Ag5Ni2F12 (C2/m) was studied in HSE06, where its optical dielectric constant equals 3.59, its refractive index (RI) equals 1.90, its optical anisotropy Δn equals 0.333, its normal-incidence reflectivity from ε∞ equals 0.096 and its electronic polarisability equals 29.1 Å³ per formula unit.
Within r2SCAN and r2SCAN+rVV10, RbGeI3 (P212121, #19) is found to have an optical dielectric constant of 5.20, an ionic dielectric constant of 18.9, a refractive index (RI) of 2.28, an optical anisotropy Δn of 0.237, a normal-incidence reflectivity from ε∞ of 0.152 and an electronic polarisability of 26.6 Å³ per formula unit.
La2AgCuO2Te2 (P-4m2, #115) was studied in r2SCAN, where its optical dielectric constant equals 7.68, its ionic dielectric constant equals 13.3, its refractive index (RI) equals 2.77, its optical anisotropy Δn equals 0.120, its normal-incidence reflectivity from ε∞ equals 0.221 and its electronic polarisability equals 28.3 Å³ per formula unit.
Within HSE06, KTe3O6F (R-3, #148) is found to have an optical dielectric constant of 3.67, a refractive index (RI) of 1.92, an optical anisotropy Δn of 0.304, a normal-incidence reflectivity from ε∞ of 0.099 and an electronic polarisability of 20.5 Å³ per formula unit.
ilmenite AgSbO3 (R-3) was studied in r2SCAN, where its optical dielectric constant equals 4.41, its ionic dielectric constant equals 5.93, its refractive index (RI) equals 2.10, its optical anisotropy Δn equals 0.043, its normal-incidence reflectivity from ε∞ equals 0.126 and its electronic polarisability equals 8.78 Å³ per formula unit.
Within r2SCAN, MgIn2TiO6 (R3, #146) is found to have an optical dielectric constant of 4.54, an ionic dielectric constant of 12.5, a refractive index (RI) of 2.13, an optical anisotropy Δn of 0.087, a normal-incidence reflectivity from ε∞ of 0.131 and an electronic polarisability of 14.7 Å³ per formula unit.
Within HSE06, Bi2Cu2O2SeS (P4mm, #99) is found to have an optical dielectric constant of 10.0, a refractive index (RI) of 3.16, an optical anisotropy Δn of 0.217, a normal-incidence reflectivity from ε∞ of 0.270 and an electronic polarisability of 24.0 Å³ per formula unit.
Within r2SCAN, MgSnF6 (R-3, #148) is found to have an optical dielectric constant of 2.02, an ionic dielectric constant of 2.78, a refractive index (RI) of 1.42, an optical anisotropy Δn of 0.003, a normal-incidence reflectivity from ε∞ of 0.030 and an electronic polarisability of 6.50 Å³ per formula unit.
Ba3PtS2 (Immm, #71) was studied in HSE06, where its optical dielectric constant equals 5.55, its refractive index (RI) equals 2.35, its optical anisotropy Δn equals 0.061, its normal-incidence reflectivity from ε∞ equals 0.163 and its electronic polarisability equals 27.9 Å³ per formula unit.
As measured, ZrO2 (phase not stated) has an electronic permittivity of 4.8 (from refractive index squared), a refractive index of 2.05 and a size of the birefringence of 0.07. ZrO2 (Pca21, #29) was studied in r2SCAN, where its optical dielectric constant equals 5.04, its ionic dielectric constant equals 20.8, its refractive index (RI) equals 2.25, its optical anisotropy Δn equals 0.068, its normal-incidence reflectivity from ε∞ equals 0.147 and its electronic polarisability equals 4.68 Å³ per formula unit.
Within HSE06, Ba5Nb4O15 (P-3m1) is found to have an optical dielectric constant of 4.38, a refractive index (RI) of 2.09, an optical anisotropy Δn of 0.121, a normal-incidence reflectivity from ε∞ of 0.125 and an electronic polarisability of 43.7 Å³ per formula unit.
LiSiBO4 (I-4, #82) was studied in r2SCAN, where its optical dielectric constant equals 2.61, its ionic dielectric constant equals 3.31, its refractive index (RI) equals 1.62, its optical anisotropy Δn equals 0.010, its normal-incidence reflectivity from ε∞ equals 0.055 and its electronic polarisability equals 5.49 Å³ per formula unit.
TiFeRhAl (F-43m) was studied in r2SCAN, where its optical dielectric constant equals 35.8, its ionic dielectric constant equals 18.2, its refractive index (RI) equals 5.99, its optical anisotropy Δn equals 0.000, its normal-incidence reflectivity from ε∞ equals 0.509 and its electronic polarisability equals 11.4 Å³ per formula unit.
Within HSE06, Ba2TiS4 (Pnma, #62) is found to have an optical dielectric constant of 5.07, a refractive index (RI) of 2.25, an optical anisotropy Δn of 0.097, a normal-incidence reflectivity from ε∞ of 0.148 and an electronic polarisability of 26.2 Å³ per formula unit.
Y3CrO6 (R-3) was studied in HSE06, where its optical dielectric constant equals 3.83, its refractive index (RI) equals 1.96, its optical anisotropy Δn equals 0.034, its normal-incidence reflectivity from ε∞ equals 0.105 and its electronic polarisability equals 15.6 Å³ per formula unit.
Within HSE06, SrBiTeO6 (P-31c, #163) is found to have an optical dielectric constant of 3.94, a refractive index (RI) of 1.98, an optical anisotropy Δn of 0.374, a normal-incidence reflectivity from ε∞ of 0.109 and an electronic polarisability of 16.6 Å³ per formula unit.
Within r2SCAN and PBEsol, Gd3(BO3)S3 (P-1) is found to have an optical dielectric constant of 6.49, an ionic dielectric constant of 10.2, a refractive index (RI) of 2.55, an optical anisotropy Δn of 0.088, a normal-incidence reflectivity from ε∞ of 0.190 and an electronic polarisability of 26.2 Å³ per formula unit.
In the lab, K2ZrSi3O9 (P63/m) shows a refractive index of 1.625 (wadeite, at 589 nm, in the basal plane). In the lab, K2ZrSi3O9 (wadeite, P-6) shows a size of the birefringence of 0.03 (at 589 nm). Within r2SCAN, wadeite (K2ZrSi3O9) is found to have an optical dielectric constant of 2.71, an ionic dielectric constant of 6.29, a refractive index (RI) of 1.65, an optical anisotropy Δn of 0.044, a normal-incidence reflectivity from ε∞ of 0.060 and an electronic polarisability of 18.4 Å³ per formula unit.
K3Na2LiTeO6 (Cc, #9) was studied in HSE06, where its optical dielectric constant equals 2.70, its refractive index (RI) equals 1.64, its optical anisotropy Δn equals 0.028, its normal-incidence reflectivity from ε∞ equals 0.059 and its electronic polarisability equals 16.0 Å³ per formula unit.
In the lab, FePO4 (phase not stated) shows a refractive index of 1.77 (at 589 nm, greatest principal value). Within r2SCAN+U and HSE06, FePO4 (Pbca) is found to have an optical dielectric constant of 2.69, an ionic dielectric constant of 2.53, a refractive index (RI) of 1.64, an optical anisotropy Δn of 0.048, a normal-incidence reflectivity from ε∞ of 0.059 and an electronic polarisability of 8.20 Å³ per formula unit.
Within HSE06, Ba(AsF6)(BF4) (Pnma, #62) is found to have an optical dielectric constant of 1.87, a refractive index (RI) of 1.37, an optical anisotropy Δn of 0.004, a normal-incidence reflectivity from ε∞ of 0.024 and an electronic polarisability of 10.7 Å³ per formula unit.
Ba9Ge4O (I4/m) was studied in r2SCAN, where its optical dielectric constant equals 18.0, its ionic dielectric constant equals 22.8, its refractive index (RI) equals 4.24, its optical anisotropy Δn equals 0.177, its normal-incidence reflectivity from ε∞ equals 0.383 and its electronic polarisability equals 103 Å³ per formula unit.
FeBr3 (R-3, #148) was studied in r2SCAN+U+rVV10 and HSE06, where its optical dielectric constant equals 5.05, its ionic dielectric constant equals 4.06, its refractive index (RI) equals 2.25, its optical anisotropy Δn equals 0.340, its normal-incidence reflectivity from ε∞ equals 0.147 and its electronic polarisability equals 15.1 Å³ per formula unit.
Within r2SCAN, Na3Rh(NO2)6 (R-3m, #166) is found to have an optical dielectric constant of 2.93, an ionic dielectric constant of 2.55, a refractive index (RI) of 1.71, an optical anisotropy Δn of 0.123, a normal-incidence reflectivity from ε∞ of 0.069 and an electronic polarisability of 25.0 Å³ per formula unit.